First-principles data

Crystal & Space group & System & Method & Quadrupole coupling eQVzz/h of ⁶⁹Ga [MHz] & Net spin on the atom (in its Voronoi cell) [electrons] \\
\hline
wurtzite gallium nitride & P6$_3$mc & Fe$_\text{Ga}$, charge -1, spin 2, about Cs symmetry, nucleus: Ga with 4 N at 1.90 to 1.96 Å, 3.19 Å from the atom with the most spin, mean of 2 alike & DD-PBE0 on HSE06 geometries & -13.4 & 0.006 \\